{"compound": "Si2O3F2", "space_group": "P6mm", "method": "r²SCAN", "formation enthalpy [eV per atom]": -3.13}
{"compound": "Bi3 Ca3 Rh1", "space_group": "Cmce, No. 64", "method": "r²SCAN", "formation enthalpy [eV per atom]": -0.74}
{"compound": "H3 Mo2 Re2", "space_group": "Pbam, No. 55", "method": "r²SCAN", "formation enthalpy [eV per atom]": 0.03}
{"compound": "Fe1 Rh2", "space_group": "I4/mmm, No. 139", "method": "r²SCAN", "formation enthalpy [eV per atom]": -0.08}